First-principles data

| compound | symmetry | system | experiment | theory | remark | result |
|---|---|---|---|---|---|---|
| ordered In₀.₇₅Ga₀.₂₅P | Cm | (010) face, film thickness 8.2 Å | - | DFT-r2SCAN | - | valence band maximum below the vacuum level 5.49 eV |
| Cs₂SnPbCl₆ | P4/mmm | - | - | MACE-MPA-0 (machine-learned potential) | - | volume per atom 36.9 Å³ per atom |
| ZrSSe | P3m1 | two-dimensional (2D) nanosheet, 2-layer | - | rSCAN | doubtful | conduction band minimum below the vacuum level 5.24 eV |
| MgTe | P6₃mc | (101̄0) face, film thickness 3.9 Å | - | DFT-PBEsol | - | mean nearest-neighbour distance 2.713 Å; z_max − z_min of the slab's atomic positions 2.695 Å; smallest interatomic separation 2.712 Å |
| Y₃NiPd₂Al₃ | P6̄ | - | - | revPBE | - | mean density of states in a window of roughly ±0.4 eV centred on EF 0.682 states/eV per atom |
| rock-salt PbTe | Fm3̄m | (001) face, film thickness 9.7 Å | PbTe (Fm-3m): electron affinity 4.6 eV | DFT-r2SCAN | - | conduction band minimum below the vacuum level 3.60 eV |
| LuSc2F9 | Cmmm | neutral F vacancy (site 3 of 4), 24-atom cell | - | DFT-PBEsol | - | net spin magnetisation per cell 1 μ_B; largest atomic spin magnetic moment 0.126 μ_B |
| TaWMo₂Se₈ | Pmm2 | I incorporated on the Se sublattice (I(Se)) (next to 1 Mo and 2 W), 1/16 substitution | - | PBE+D3(BJ) | - | substitution energy 0.80 eV |
| RbLiO | P63/mmc | (11-20) surface, 5.1 Å film | - | HSE06@PBE | - | valence band maximum below the vacuum level 3.87 eV |
| delafossite LaCuO₂ | - | (112̄0) face, film thickness 5.8 Å | - | DFT-r2SCAN | - | conduction band minimum below the vacuum level 1.38 eV |
| HfNb₂CN₂ | C2/m | - | - | r²SCAN+rVV10 | - | computed bandgap energy 0.00 eV |
| LaBiOSe₂ | P4/nmm | - | - | DFT-r2SCAN | doubtful: it includes the strain energy of another functional's geometry | ΔEf -1.94 eV per atom |